Computed values

marshite (copper monoiodide) by N12 -> theoretical band gap Eg 1.47 eV [experiment: band gap = 2.95 eV (298 K)]
CuAgHgSnSe2Te2 (space group C2), (010) biaxial strain, ε = +1.6% by GGA-PBEsol -> lowest q = 0 optical phonon frequency ν_opt (minus sign if imaginary) 23.81 cm^-1
magnesium selenide (space group Cmc21) by r²SCAN -> cell volume per atom 26.2 Å³ per atom
MgHg2Zn2Se5 (space group Imm2) by DFT-LDA -> theoretical band gap Eg 0.15 eV
Mg2Cd3SeTe4 (space group R3m), (10-10) biaxial strain, ε = +2.4% by r2SCAN+rVV10 -> cell volume per atom 33.5 Å³ per atom
tritantalum pentanitride (space group Cmcm), +2.25% biaxial strain in (010), no Poisson relaxation by PET-OMAD-S (machine-learned potential) -> total energy per atom referenced to zero strain 22.21 meV per atom, direction-averaged in-plane stress σip (positive for tension) 11.83 GPa
CaMg3 (space group Fm-3m) by r²SCAN -> lattice constant a 7.453 Å, mass density 1.812 g/cm³, mean nearest-neighbor separation 3.227 Å
KClF (space group I4/mmm) by GGA-PBEsol -> ⟨ε∞⟩ 2.645, direction-averaged n(0) 1.626, birefringence (ne − no) 0.455
In2Ga2PSb3 (space group P3m1) by r²SCAN -> cell volume per atom 29.6 Å³ per atom
beta-molybdenum monoboride (space group Cmcm), (010) biaxial strain, ε = -0.5% by WC -> D(E) averaged from about 0.2 eV below to about 0.2 eV above EF 0.456 states/eV per atom, avg. Fermi velocity vF 5.858 10⁵ m/s
K2Cd2OSe2 (space group C2/m), (010) biaxial strain, ε = +1.5% by SevenNet-0 (machine-learned potential) -> total energy per atom referenced to zero strain 1.607 meV per atom, direction-averaged in-plane stress σip (positive for tension) 0.630 GPa
Ga4AlP4As (space group Imm2) by MACE-MPA-0 (machine-learned potential) -> cell volume per atom 21.4 Å³ per atom
Nb2Mo2CN2 (space group Imm2) by GGA-PBEsol (remark: without LO-TO splitting) -> highest optical phonon frequency at Γ 675 cm^-1
Mn3Pt (space group Pm-3m), +3% biaxial strain in the (110) plane by WC -> magnetization M 0.56 μB per atom
Ti2NbAl9 (space group Fmmm) by BEEF-vdW -> bulk elastic modulus 115 GPa
Pt5AlSn (space group P4/mmm) by MS-PBEl -> cell volume per atom 16.4 Å³ per atom
La2Ru4ZnSi3 (space group P-4m2) by r2SCAN+SOC -> cell volume per atom 17.8 Å³ per atom
CoCuAl5 (space group Cm) by GGA-PBEsol -> ρ(300 K) 20.1 μΩ cm
zinc blende gallium(III) antimonide, [001]–[110] shear strain: +1.2% by HSE -> theoretical band gap Eg 0.75 eV [experiment: unstrained GaSb (sphalerite, F-43m): band gap = 0.7 eV]
B2 ruthenium monosilicide by rev-vdW-DF2 (remark: without LO-TO splitting) -> highest optical phonon frequency at Γ 220 cm^-1
Pb2CdSnSe4 (space group R-3m) by PET-OMat-S (machine-learned potential) -> C44 24.62 GPa, ν_VRH 0.332, longitudinal sound velocity vl (polycrystalline) 3.198 km s⁻¹, vt (polycrystal) 1.605 km s⁻¹, elastic-constant Debye temperature TD 176.9 K
NbCr2C2 (space group R-3m) by HSE -> theoretical band gap Eg 0.00 eV
Cd2Hg2ZnSe5 (space group Cm), (001) biaxial strain, ε = -0.75% by GGA-PBEsol -> total energy per atom referenced to zero strain 0.583 meV per atom, direction-averaged in-plane stress σip (positive for tension) -0.460 GPa
Cd2Mg2SeTe3 (space group P3m1), [1-100]–[11-20] shear strain: +1.5% by rSCAN -> theoretical band gap Eg 1.64 eV
HfCuIn (space group Immm) by r²SCAN -> cell volume per atom 18.3 Å³ per atom
HfVTi2N4 (space group Pmm2) by PET-MAD-S 1.6 (machine-learned potential) -> Hill shear modulus 183.4 GPa, E_VRH 446.2 GPa, ν_VRH 0.216, longitudinal sound velocity vl (polycrystalline) 7.915 km s⁻¹, vt (polycrystal) 4.763 km s⁻¹, elastic-constant Debye temperature TD 733.2 K
Hg3BeSeTe3 (space group Pmm2) by MN15 -> theoretical band gap Eg 1.68 eV
chalcopyrite-type zinc tin antimonide by GGA-PBEsol -> cell volume per atom 31.0 Å³ per atom
SrGeF6 (space group Fm-3m) by BEEF-vdW -> cell volume per atom 19.6 Å³ per atom
Sr2CdP2 (space group P3m1) by r²SCAN -> E_f -0.99 eV per atom
MoNAs (space group C2/m) by GGA-PBEsol -> E_f -0.04 eV per atom
Nb2Ni4Al3Ge3 (space group I4/mmm), under 20 GPa by GGA-PBEsol -> lowest q = 0 optical phonon frequency ν_opt (minus sign if imaginary) 113.7 cm^-1